At the PBEsol on HSE06 geometries level, the lanthanum-scandium pair (La<sub>Zr</sub>–Sc<sub>Zr</sub>) in monoclinic ZrO<sub>2</sub> (charge -1, spin 1/2, about C1 symmetry, nucleus: Zr with 7 O at 2.02 to 2.37 Å, 2.09 Å from the atom with the most spin) (remark: this charge is never the stable one; the isotropic part lacks core polarization) shows a ⁹¹Zr dipolar hyperfine term T (A∥ = a<sub>iso</sub> + 2T) of -0.74 MHz.